First-principles data

With RPBE on rescaled rev-vdW-DF2 geometries, we obtain for Sb in place of one Sc atom 4.8 Å below the Sc-terminated ScSi(010) surface (axes c < a < b) (remark: the same calculation in rev-vdW-DF2 missed its lab check on pure metals) a substitutional incorporation energy (Sb source: gaseous SbH3 minus 3/2 H2, Sc sink: crystalline Sc) of 2.16 eV.

With BEEF-vdW on rescaled rev-vdW-DF2 geometries, we obtain for Ni in place of one Ti atom 4.2 Å below the Si-terminated C49-TiSi2(021) surface (axes a < c < b) (remark: the same calculation in rev-vdW-DF2 missed its lab check on pure metals; the real surface would probably be partly covered by its own adatoms) an energy change on replacing one Ti with Ni (solid Ti and ferromagnetic solid Ni reservoirs) of 2.53 eV and an energy of segregation from the corresponding site 4.5 Å deep to this site (negative if favorable) of 0.03 eV.